DFT results

[r²SCAN] Pd2CuB (#63), (010) slab: surface energy = 1.6 J/m2
[r²SCAN] Zr2Nb3AlGeSi2 (P41): formation energy = -0.8 eV/atom